First-principles data

CsSnGaF6 in P1, -3.6% uniaxial strain along [001] | hybrid DFT (HSE06) (remark: doubtful: this method may have relaxed the cell to another structure than the given one; without LO-TO splitting) | top zone-centre optical mode: 571 cm⁻¹
Cs2AuCdI in P4/nmm, no. 129 | PET-OMat-S (machine-learned potential) (remark: without LO-TO splitting) | top zone-centre optical mode: 109 cm⁻¹